{"compound": "dissociation of adsorbed C2H6 into 2 adsorbed CH3 on Mo(110)", "method": "harmonic transition-state theory on RPBE//rev-vdW-DF2", "remark": "only an estimate, as no saddle converged; the reactant is unbound in this method, so this means little", "log10 of the forward rate constant in s⁻¹ (200 °C)": -7.0, "log10 of the forward rate constant in s⁻¹ (300 °C)": -4.1, "log10 of the forward rate constant in s⁻¹ (400 °C)": -2.1}
{"compound": "the reaction CH2CCH2* → CH2CCH* + H* on Ru(10-11)", "method": "harmonic transition-state theory on optB88-vdW//rev-vdW-DF2", "remark": "the same calculation in rev-vdW-DF2 missed its lab check on barriers", "log10 of the forward rate constant in s⁻¹ (200 °C)": 11.7, "log10 of the forward rate constant in s⁻¹ (300 °C)": 12.0, "log10 of the forward rate constant in s⁻¹ (400 °C)": 12.1, "log10 of the backward rate constant in s⁻¹ (300 °C, per site at unit coverages)": 7.1, "log10 of the reaction probability per collision from the gas (300 °C)": 0.0}